First-principles data

In experiments on AlPO4 (phase not stated) at ambient pressure, the optical gap is 8.1 eV. We ran HSE06@PBE on AlPO4 (I-4) (at p = 8 GPa) and found that its calculated energy band gap is 8.19 eV.

We ran DFT (PBEsol) on L12 TiPd3 (Pm-3m) and found that its ⟨vF⟩ is 2.535 10⁵ m/s, its GH is 100.5 GPa, its Young's modulus (Voigt–Reuss–Hill average) is 259.7 GPa, its single-crystal elastic constant C11 is 302.6 GPa, its single-crystal elastic constant C12 is 161.4 GPa and its single-crystal elastic constant C44 is 127.3 GPa.